DFT results

HSE run on alpha-quartz SiO2 in P3221, C on O's site next to C on Si's site, charge -1, spin 1/2, about C1 symmetry, nucleus: O with 1 C at 1.42 Å and 1 Si at 1.61 Å, 2.41 Å from the atom with the most spin (remark: this charge is never the stable one) finished: atomic p spin population ρp (PAW sphere) = 0.011 electrons
HSE run on monoclinic hafnia, arsenic on the hafnium site, charge 0, spin 1/2, about C1 symmetry, nucleus: O with 1 As at 1.79 Å and 2 Hf at 2.13 to 2.18 Å, 1.79 Å from the atom with the most spin (remark: this charge is never the stable one) finished: atomic p spin population ρp (PAW sphere) = 0.077 electrons